Simulation summary

Task: estimate the r2SCAN meta-GGA result for YH2Cl(11-20) surface (P6/mmm, No. 191) (7.6 Å slab).
Answer: ionization energy 5.47 eV

Q: What does DFT (PBEsol) give for an isolated sheet of Sn2PtS6?
A: The ionization energy is 6.29 eV.

Task: estimate the HSE06 hybrid DFT result for a (11-20) film of TlCdInBr6 (about 10 Å thick).
Answer: ionization energy 7.54 eV

Task: estimate the r2SCAN+SOC result for the (010) surface of SrSn2Te3 (Immm) (9.6 Å film).
Answer: ionization energy 4.19 eV

Q: What does r2SCAN+SOC give for an isolated sheet of InAt3 (C2/m, No. 12) (2-layer)?
A: The ionization energy is 5.12 eV.

Q: What does HISS give for Ba2N2At(010) surface (C2/c, No. 15) (8.8 Å slab)?
A: The ionization energy is 2.59 eV.

Q: What does MVS give for Na3Ca2TaO6(001) surface (Fddd, No. 70) (14.6 Å slab)?
A: The ionization energy is 3.91 eV.

Q: What does HISS+SOC give for the (110) surface of NaRaIrH6 (F-43m) (8.4 Å film) (remark: doubtful: the cells may differ in a second way, such as a distortion that only some of them made, so their differences needn't come from the stated change)?
A: The ionization energy is 5.61 eV.

Task: estimate the DFT (PBEsol) result for CsPO2H2(100) surface (Pnma, No. 62) (12.7 Å slab).
Answer: ionization energy 5.63 eV

Task: estimate the PBEsol+D3 result for an isolated sheet of CdCl2-type cadmium bromide (R-3m, No. 166) (5-layer).
Answer: ionization energy 7.27 eV

Q: What does DFT-LDA give for the (100) surface of K2TlVSe4 (I-42m) (7.8 Å film)?
A: The ionization energy is 5.71 eV.

Task: estimate the r2SCAN+D3(BJ) result for Ga3N2P(100) surface (Imm2, No. 44) (8.5 Å slab).
Answer: ionization energy 5.61 eV

Task: estimate the DFT-LDA result for the (010) surface of Cu2SiS3 (Fdd2) (5.5 Å film).
Answer: ionization energy 5.40 eV

Q: What does r2SCAN meta-GGA give for an isolated sheet of 2H-cadmium iodide (3-layer)?
A: The ionization energy is 6.59 eV.

Task: estimate the SCAN+rVV10 result for PdSnS(001) surface (P2_13, No. 198) (12.2 Å slab).
Answer: ionization energy 5.22 eV

Q: What does HSEsol give for orthorhombic europium(II) iodide(010) surface (Pbca, No. 61) (14.8 Å slab)?
A: The ionization energy is 6.24 eV.

Q: What does HSE06 hybrid DFT give for a (001) surface slab of zinc tungstate (t_film ≈ 8 Å, surface ∥ parent {101}_tet, S replacing the outermost O)?
A: The ionization energy is 7.31 eV.

Q: What does r2SCAN+rVV10 give for strontium iron niobate(010) surface (P2_1/c, No. 14) (5.6 Å slab) (remark: not the ground state)?
A: The ionization energy is 3.83 eV.

Task: estimate the HSE06 hybrid DFT result for ordered Mg0.25Zn0.75O(100) surface (I4/mmm, No. 139) (4.3 Å slab).
Answer: ionization energy 5.72 eV

Task: estimate the DFT (PBEsol) result for the (100) surface of In3AsSSe2 (Pmn21) (10.3 Å film).
Answer: ionization energy 5.33 eV

Q: What does PBEsol+D3(BJ) give for an isolated sheet of InGaS3 (Cmc2_1, No. 36) (2-layer)?
A: The ionization energy is 6.60 eV.

Q: What does rVV10 give for a sheet of SrH2S2 (P-3m1) (2 layers)?
A: The ionization energy is 5.33 eV.

Q: What does rVV10 give for an isolated sheet of PtPd3Se8 (C2/m, No. 12) (layer number N = 1)?
A: The ionization energy is 5.63 eV.

Task: estimate the mBEEF result for Cd2HgS2Se(010) surface (Imm2, No. 44) (8.4 Å slab).
Answer: ionization energy 5.94 eV